- the reaction Al(EtCp)* → Al* + (EtCp)* on Al/Ni-terminated NiAl(110): optB88-vdW//rev-vdW-DF2 (remark: this method puts whole depositions too far uphill) reaction energy (each species adsorbed separately) 1.43 eV
- the reaction Ni(Me-amd)2* → Ni(Me-amd)* + Me-amd* on Ni/Si-terminated NiSi(111), Me-amd: N,N'-dimethylacetamidinate: RPBE//rev-vdW-DF2 (remark: this method puts whole depositions too far uphill) reaction energy (each species adsorbed separately) -1.64 eV
- reaction SiFI* → SiI* + F* on Ru/Si-terminated CsCl-type RuSi(110): r2SCAN+rVV10//rev-vdW-DF2 (remark: not checked against measurements) reaction energy (each species adsorbed separately) 0.70 eV
- Si0.5Ge0.5(100) (2×1) reconstruction with one F on each atom of the dimers, etch step F(g) → F (on its neighbour Si), with none of the surface's bonds parted (the first reaction of F• near the Ge-Si back bond of (*Si)2(*SiF)GeF), at a site where one Si atom starts bonded to Si at 2.35, Ge at 2.39, Ge at 2.40, Ge at 2.40 Å, 1.22 nm² cell: HSE06-D3(BJ)//r2SCAN+rVV10 (remark: not checked against measurements; its electronic state is in doubt; one random arrangement of the alloy) reaction energy (from the separated reactants to the product) -3.20 eV
- reaction Ni(CH2CHCH2)(Cp)* + O* → Ni(cyclo[CCHCHCHCH])(CH2CHCH2)* + OH* on Ni(111): RPBE//rev-vdW-DF2 (remark: this method puts whole depositions too far uphill) reaction energy (each species adsorbed separately) -1.00 eV
- CH2C(ads) → CHC(ads) + H(ads) on Si-terminated NbSi2(10-12): optB88-vdW//rev-vdW-DF2 (remark: not checked against measurements) reaction energy (each species adsorbed separately) -0.16 eV
- amorphous Si3N4 with 4.3 NH2 and 4.3 NH per nm², reaction [C8H17O3P]H* + MoCl5 → [C8H17O3P]MoCl4* + HCl at a full inhibitor layer of octylphosphonic acid (bound by OctPO3H2 + NH2* → PC8H18O3* + NH3; 4.3 per nm²), 1.16 nm² cell: rev-vdW-DF2//r2SCAN+rVV10 (remark: not checked against measurements; a chelated product may be lower; its edge-sharing tetrahedra may be unusually reactive; one patch of a glass that a learned potential made; the slab has a lower form) reaction energy (from the separated reactants to the separated products) 2.13 eV
- loss of one O atom from adsorbed CH3C(O)CHC(CH2)O to the Mo(321) surface, leaving CH3C(O)CHCCH2* and O*: r2SCAN+rVV10//rev-vdW-DF2 (remark: not checked against measurements) reaction energy (each species adsorbed separately) -1.29 eV
- reaction NH2(a) → NH(a) + H(a) on δ-Ni2Si(100), Ni termination, b < a < c axis convention: r2SCAN+rVV10//rev-vdW-DF2 (remark: not checked against measurements) reaction energy (each species adsorbed separately) 0.66 eV
- surface decomposition of SiFI* to SiI* + F* on the Si termination of tetragonal-phase WSi2(112): optB88-vdW//rev-vdW-DF2 (remark: not checked against measurements) reaction energy (each species adsorbed separately) -0.30 eV
- MoOCl(ads) → MoO(ads) + Cl(ads) on Si-terminated Mo3Si(110): optB88-vdW//rev-vdW-DF2 (remark: this method puts whole depositions too far uphill) reaction energy (each species adsorbed separately) 0.62 eV
- amorphous Al2O3 surface with an OH density of 7.2 nm⁻², reaction [C2H3O2]* + MoOF4 → F* + [C2H3O2]MoOF3* at a full inhibitor layer of acetic acid (bound by AcOH + OH* → C2H3O2* + H2O; 5.4 per nm²), less one molecule per cell,, cell footprint 1.11 nm²: HSE06-D3(BJ)//r2SCAN+rVV10 (remark: not checked against measurements; in the adsorbed product the ligand only bridges to the surface; one patch of a glass that a learned potential made; the reference layer relaxed to a lower form; the slab has a lower form) reaction energy (from the separated reactants to the adsorbed products) -0.79 eV
- Ru(0001) (clean surface), reaction [C4H9S]* + Ru(tmm)(CO)3 → [C4H9S]Ru(tmm)(CO)2* + CO (Ru(tmm)(CO)3 = tricarbonyl(trimethylenemethane)ruthenium) at a full inhibitor layer of butanethiol (bound by BuSH → C4H9S* + ½ H2; 5.7 per nm²), less one molecule per cell,, cell footprint 1.57 nm²: optB88-vdW//r2SCAN+rVV10 (remark: not checked against measurements; other bonds change too) reaction energy (from the separated reactants to the separated products) 0.38 eV
- vitreous HfO2, reaction Hf-O + HBr → Hf-Br + H-O of one molecule with one Hf-O bond, site-averaged over 3 representative bonds: r2SCAN+rVV10 (remark: this method missed its lab check on reaction energies; a learned potential made the glass; the search is unsure in glasses with a metal; many such bonds gave no path; at some sites it includes a lasting rearrangement of the glass) reaction energy (from the free gas and the empty glass, negative if favourable) 2.17 eV
- transfer of one hydrogen atom from adsorbed MoO(NH) to the Mo/N-terminated β-Mo2N(001) surface to leave adsorbed MoON: RPBE//rev-vdW-DF2 (remark: this method puts whole depositions too far uphill) reaction energy (each species adsorbed separately) 0.75 eV
- stepped Si(001)-(2×1) with nonrebonded SB steps, H-terminated except at the reaction site, reaction GeH3* + H* → GeH2* + H2(g) (elimination from an adsorbed fragment; the group's H leaves with the other site's H) at two neighbouring atoms of a step's edge (Si-GeH3 and Si-H), cell cross-section 4.73 nm² parallel to the surface: HSE06-D3(BJ)//r2SCAN+rVV10 (remark: not checked against measurements) reaction energy (to the separated products, at the best site found) 1.03 eV
- reaction Ti(CH3)2Cp2* + H* → Ti(CH3)2(Cp)* + CpH* on Al-terminated Al3Ti(110): RPBE//rev-vdW-DF2 (remark: this method puts whole depositions too far uphill) reaction energy (each species adsorbed separately) 0.17 eV
- bare C54-TiSi2(001), reaction Hf(NEtMe)4 → C12H31HfN4* + H* (by C-H scission, with further changes of bonds; Hf(NEtMe)4 = tetrakis(ethylmethylamido)hafnium), 1.57 nm² cell: optB88-vdW//r2SCAN+rVV10 (remark: not checked against measurements; other bonds change too; the slab has a lower form) reaction energy (from the separated reactants to the adsorbed products) -2.33 eV
- Cu(111) (clean surface), reaction Hthd → thd* + H* (by O-H scission; Hthd = 2,2,6,6-tetramethyl-3,5-heptanedione (enol)), cell footprint 1.48 nm²: optB88-vdW//r2SCAN+rVV10 (remark: not checked against measurements) reaction energy (from the separated reactants to the adsorbed products) -0.76 eV
- the reaction Ir(Cp)* + O* → Ir(cyclo[CCHCHCHCH])* + OH* on Ir(211): optB88-vdW//rev-vdW-DF2 (remark: this method puts whole depositions too far uphill) reaction energy (each species adsorbed separately) 0.19 eV
- amorphous Ta2O5 surface with an OH density of 4.7 nm⁻², reaction Mo(cht)(CO)3 → Mo(cht)(CO)2* + CO (Mo(cht)(CO)3 = tricarbonyl(cycloheptatriene)molybdenum), cell footprint 1.27 nm²: ωB97M-V//r2SCAN+rVV10 (remark: not checked against measurements; one patch of a glass that a learned potential made; other bonds change too; the slab has a lower form) reaction energy (from the separated reactants to the adsorbed products) -0.78 eV, reaction energy (from the separated reactants to the separated products) -0.32 eV, desorption energy of the gaseous product 0.46 eV
- (111) surface of aluminum carrying 8.2 H per nm² on the terrace, etch step *AlH + *H → AlH2(g) (the Al is an adatom, and takes H from the terrace), simulation cell with a 1.10 nm² cross-section parallel to the surface: RPBE//r2SCAN+rVV10 (remark: not checked against measurements; the open-shell product is less sure) reaction energy (to the separated products) 1.07 eV, desorption energy of the gaseous product 1.44 eV, desorption energy of the gaseous product (from its lowest adsorbed form found) 1.64 eV
- amorphous SiO2 surface with an OH density of 4.1 nm⁻², reaction [C7H17NO2Si]H* + HfCl4 → [C7H17NO2Si]HfCl3* + HCl at a full inhibitor layer of (3-aminopropyl)triethoxysilane (bound by APTES + H* → SiC7H18NO2* + C2H6O; 1.4 per nm²), less one molecule per cell,, cell footprint 1.45 nm²: optB88-vdW//r2SCAN+rVV10 (remark: not checked against measurements; one patch of a glass that a learned potential made; the slab has a lower form) reaction energy (from the separated reactants to the adsorbed products) 0.49 eV, reaction energy (from the separated reactants to the separated products) 0.55 eV
- the reaction CH3Cl* → CH3* + Cl* on W(110): r2SCAN+rVV10//rev-vdW-DF2 (remark: not checked against measurements) reaction energy (each species adsorbed separately) -2.76 eV